Calculated properties

- C on O's site in a stack of amorphous HfO2 and amorphous SiO2 between TiN(001) electrodes with 1.7 more O per nm², in the electrode's outer plane at interface 2 (with the amorphous SiO2), at a site bonded to 1 Si + 1 Ti, 8.6×10¹³ per cm²: DFT-r2SCAN (remark: one site in one model; the defect moves or rebonds away from this site) shortest interatomic distance from the C atom to a bonded neighbor, N 1.440 Å, Bader partial charge of C -0.93 e